DFT results

ωB97M-V/C-PCM//B3LYP-D4 predicts that the aqueous cleavage of the Si-N bond of Si(NH2)2F-N(SiH3)2 (a cluster model of silicon nitride) by water (3 further explicit waters, in pure water, associative path) (remark: this method missed its lab check) has a Gibbs energy of the fourth transition state relative to the separated reactants (Si-O forms and H transfer, 25 °C) of 42.7 kJ/mol, a ΔG of adduct intermediate IM4 with respect to the separate reactants at 25 °C of -38.2 kJ/mol, a relative free energy ΔG of the adduct IM5 at 25 °C (separated reactants taken as zero) of 31.8 kJ/mol, a Gibbs energy of the sixth transition state relative to the separated reactants (H transfer, 25 °C) of 35.1 kJ/mol, a ΔG(isolated reactants → adduct IM6) at 25 °C of 26.8 kJ/mol and a product-complex free energy at 25 °C, referenced to the free reactants of -38.2 kJ/mol.
rev-vdW-DF2 gives interstitial Te inside the layer in free-standing monolayer 2H-WTe2 (remark: the same atoms are lower as another defect; not checked against measurements) a binding energy of the free neutral atom to the sheet (positive if bound) of -0.94 eV.
harmonic transition-state theory on RPBE//rev-vdW-DF2 gives the reaction MoOCl2* → MoOCl* + Cl* on Mo(110) a decadic logarithm of the forward rate coefficient in s⁻¹ at 200 °C of 12.5, a decadic logarithm of the forward rate coefficient in s⁻¹ at 300 °C of 12.5, a decadic logarithm of the forward rate coefficient in s⁻¹ at 400 °C of 12.5 and a log10(k_rev/s⁻¹) at 300 °C, per site at unit coverages of 7.3.
RPBE//rev-vdW-DF2 predicts that the (130) surface of ZrSi2 in Cmcm (outer planes as cut: Si/Zr/Si/Si at depths of 0.0/0.1/0.3/1.7 Å, axes: 3.7 × 14.8 × 3.7 Å) (remark: not checked against measurements) has a surface energy σ of 2.17 J/m².
rev-vdW-DF2 predicts that SiBr₄ on a (2×2)-O overlayer at hcp hollows on Ru(0001), θ_O = 1/4 ML (coverage 0.99 per nm², reacted: split into SiBr2 (on O and Ru) and 2 × Br (on Ru), 2 Br-Si bonds opened) (remark: not checked against measurements; other products may be lower) has an E_ads for reactive adsorption from the gas phase (negative if exothermic) of -3.69 eV.
r²SCAN predicts that a Ga atom (bonded to 5 O; 3.95 Å from the defect) at interstitial H (charge +1; as a hydroxyl; nearest metals Ga at 2.4 Å, Ga at 2.4 Å, Ga at 2.7 Å, Ga at 2.7 Å and Ga at 2.7 Å) in Ga₂O₃ in the amorphous phase (remark: not checked against measurements; a learned potential made the glass; without the cell's charged background, about 0.2 eV higher per unit of positive charge; with the core hole its sign may differ) has an initial-state ΔBE(Ga 1s) vs. the Ga mean in the defect-free film of 0.46 eV and an initial-state contribution to the Ga 1s binding energy shift, referenced to the same atom with no defect present of -0.07 eV.
PBEsol ΔSCF on r2SCAN+rVV10 geometries gives a surface Hf atom (bonded to 6 O, and to N of the adsorbate; 1.5 Å below the adsorbate-free surface's top heavy atom) beside intact adsorbed trimethyl(pyrrolidino)silane on hydroxylated m-HfO₂(1̄11) with terminal and bridging OH coverages of 2.3 and 2.3 nm⁻² (coverage 0.76 per nm²) (remark: its lab check passed, but had no case like this; its calibration, in a metal, may not carry over; less sure for a transition metal in a compound) a Hf 4f7/2 BE (vs. E_vac of the adsorbate-free surface, one-point calibration to experiment) of 21.16 eV.
r²SCAN gives Al2O3 in R-3c (corundum-type structure, in tension along [10-10], other stresses relaxed) a σ_true (tension, ε = 10.8%) of 29.7 GPa and a σ_true (tension, ε = 12.5%) of 28.5 GPa.